Computed values

P-3m1 MgI<sub>2</sub>(0001)/P-62m CaAgAs(10-10) heterostructure | r²SCAN+rVV10 with HSE06 band edges | valence-band offset (MgI<sub>2</sub> minus CaAgAs): -3.81 eV
Fm-3m Rb<sub>2</sub>S(111)/Fm-3m K<sub>2</sub>Se(111) heterostructure | r²SCAN+rVV10 with HSE06 band edges | valence-band offset (Rb<sub>2</sub>S minus K<sub>2</sub>Se): -0.141 eV | conduction-band offset (Rb<sub>2</sub>S minus K<sub>2</sub>Se): -0.141 eV
Fm-3m KBr(110)/R-3m RbLaO<sub>2</sub>(0001) heterostructure, lattice match 2 | r²SCAN+rVV10 with HSE06 band edges | valence-band offset (KBr minus RbLaO<sub>2</sub>): -3.77 eV | conduction-band offset (KBr minus RbLaO<sub>2</sub>): -3.00 eV
I4/mcm TlInSe<sub>2</sub>(100)/Fm-3m SrF<sub>2</sub>(111) heterostructure | r²SCAN+rVV10 with HSE06 band edges | valence-band offset (TlInSe<sub>2</sub> minus SrF<sub>2</sub>): 3.98 eV | conduction-band offset (TlInSe<sub>2</sub> minus SrF<sub>2</sub>): -4.14 eV
Pmc2<sub>1</sub> InGaN<sub>2</sub>(100) [wurtzite (11-20)]/P6<sub>3</sub>mc InN(10-10) heterostructure | r²SCAN+rVV10 with HSE06 band edges | valence-band offset (InGaN<sub>2</sub> minus InN): 0.234 eV | conduction-band offset (InGaN<sub>2</sub> minus InN): 1.14 eV
Fm-3m YN(100)/R-3m Th<sub>3</sub>N<sub>4</sub>(01-15) heterostructure | r²SCAN+rVV10 with HSE06 band edges | valence-band offset (YN minus Th<sub>3</sub>N<sub>4</sub>): -0.211 eV | conduction-band offset (YN minus Th<sub>3</sub>N<sub>4</sub>): -1.38 eV
P2<sub>1</sub>/c ZrO<sub>2</sub>(110)/P4<sub>2</sub>/mnm GeO<sub>2</sub>(100) heterostructure | r²SCAN+rVV10 with HSE06 band edges | valence-band offset (ZrO<sub>2</sub> minus GeO<sub>2</sub>): 0.775 eV | conduction-band offset (ZrO<sub>2</sub> minus GeO<sub>2</sub>): 2.23 eV
I-42d ZnCN<sub>2</sub>(110)/P6<sub>3</sub>mc CdS(11-20) heterostructure | r²SCAN+rVV10 with HSE06 band edges | valence-band offset (ZnCN<sub>2</sub> minus CdS): -0.787 eV | conduction-band offset (ZnCN<sub>2</sub> minus CdS): 1.94 eV
Fm-3m MgO(100) on Fd-3m ZnAl2O4(100) | r²SCAN+rVV10 with HSE06 band edges | valence-band offset (MgO minus ZnAl<sub>2</sub>O<sub>4</sub>): 1.63 eV | conduction-band offset (MgO minus ZnAl<sub>2</sub>O<sub>4</sub>): 2.28 eV
F-43m CuCl(100)/I-42m Ag<sub>2</sub>ZnSnS<sub>4</sub>(001) heterostructure | r²SCAN+rVV10 with HSE06 band edges | valence-band offset (CuCl minus Ag<sub>2</sub>ZnSnS<sub>4</sub>): 0.558 eV | conduction-band offset (CuCl minus Ag<sub>2</sub>ZnSnS<sub>4</sub>): 1.60 eV
P2<sub>1</sub>2<sub>1</sub>2<sub>1</sub> BaSiO<sub>3</sub>(001)/P6<sub>3</sub>/mmc MoTe<sub>2</sub>(0001) heterostructure | r²SCAN+rVV10 with HSE06 band edges | valence-band offset (BaSiO<sub>3</sub> minus MoTe<sub>2</sub>): -1.42 eV | conduction-band offset (BaSiO<sub>3</sub> minus MoTe<sub>2</sub>): 3.83 eV
R-3m YOF(0001)/C2/c Nb<sub>2</sub>O<sub>5</sub>(001) heterostructure | r²SCAN+rVV10 with HSE06 band edges | valence-band offset (YOF minus Nb<sub>2</sub>O<sub>5</sub>): 0.236 eV | conduction-band offset (YOF minus Nb<sub>2</sub>O<sub>5</sub>): 2.79 eV